Calculated properties

formula; symmetry; method; result
Cd1 O6 Re1 Sr2; Fm-3m; SevenNet-l3i5 (machine-learned potential); "shear modulus (Hill average) 17.43 GPa; Young's modulus (Hill average) 49.99 GPa; elastic constant C11 206.2 GPa; elastic constant C12 86.33 GPa; elastic constant C44 5.00 GPa; Poisson's ratio (Hill average) 0.434"
ordered La4SbTe2Se0.5S0.5; C2/m; PET-OMat-S (machine-learned potential); "shear modulus (Hill average) 25.84 GPa; Young's modulus (Hill average) 67.17 GPa; Poisson's ratio (Hill average) 0.300; longitudinal speed of sound in a polycrystal 3.788 km/s; transverse speed of sound in a polycrystal 2.026 km/s; elastic Debye temperature 211.0 K"
C1 La1 Ru2 Zn2; P4/mmm; PET-OMat-S (machine-learned potential); "shear modulus (Hill average) 84.24 GPa; Young's modulus (Hill average) 211.2 GPa; elastic constant C11 314.1 GPa; elastic constant C12 94.62 GPa; elastic constant C13 74.52 GPa; elastic constant C33 203.9 GPa"
SrIr3Zn2; P6/mmm; SevenNet-0 (machine-learned potential); "shear modulus (Hill average) 35.67 GPa; Young's modulus (Hill average) 98.85 GPa; elastic constant C11 180.9 GPa; elastic constant C12 112.3 GPa; elastic constant C13 113.4 GPa; elastic constant C33 281.0 GPa"
LuF3; P63/m; GGA-PBEsol; "shear modulus (Hill average) 41.60 GPa; Young's modulus (Hill average) 106.7 GPa; elastic constant C11 111.8 GPa; elastic constant C12 56.00 GPa; elastic constant C13 58.37 GPa"
Ca1 Hf1 O3; R-3; MACE-MPA-0 (machine-learned potential); "shear modulus (Hill average) 56.84 GPa; Young's modulus (Hill average) 148.1 GPa; elastic constant C11 238.1 GPa; elastic constant C12 114.5 GPa; elastic constant C13 70.43 GPa; elastic constant C33 169.1 GPa"
Ta4V; I4/m; PET-OMat-S (machine-learned potential); "shear modulus (Hill average) 32.95 GPa; Young's modulus (Hill average) 93.28 GPa; elastic constant C11 229.5 GPa; elastic constant C12 165.9 GPa; elastic constant C13 157.0 GPa; elastic constant C33 235.4 GPa"
Au3 Ba2; R-3m; MACE-MPA-0 (machine-learned potential); "shear modulus (Hill average) 13.10 GPa; Young's modulus (Hill average) 34.54 GPa; elastic constant C11 56.93 GPa; elastic constant C12 35.70 GPa; elastic constant C13 19.32 GPa; elastic constant C33 37.01 GPa"
Hg1 Li1 Rb1 Se2; I-4m2; SevenNet-0 (machine-learned potential); "shear modulus (Hill average) 8.14 GPa; Young's modulus (Hill average) 21.29 GPa; elastic constant C11 38.86 GPa; elastic constant C12 11.13 GPa; elastic constant C13 10.01 GPa; elastic constant C33 28.06 GPa"
ordered Cd0.5Zn0.5S0.25Se0.75; R3m; Stillinger-Weber (force field); "shear modulus (Hill average) 32.63 GPa; Young's modulus (Hill average) 83.77 GPa; elastic constant C11 115.3 GPa; elastic constant C12 45.25 GPa; elastic constant C13 37.78 GPa; elastic constant C33 109.3 GPa"
ordered TiCo2Ga0.5Al0.5; P4/mmm; MACE-MPA-0 (machine-learned potential); "shear modulus (Hill average) 70.67 GPa; Young's modulus (Hill average) 186.7 GPa; elastic constant C11 278.3 GPa; elastic constant C12 100.5 GPa; elastic constant C13 154.6 GPa; elastic constant C33 196.1 GPa"
Hg4 Pb1 S3 Se2; C2/m; PET-OMAD-S (machine-learned potential); "shear modulus (Hill average) 19.32 GPa; Young's modulus (Hill average) 52.96 GPa; Poisson's ratio (Hill average) 0.370; longitudinal speed of sound in a polycrystal 3.150 km/s; transverse speed of sound in a polycrystal 1.430 km/s; elastic Debye temperature 170.8 K"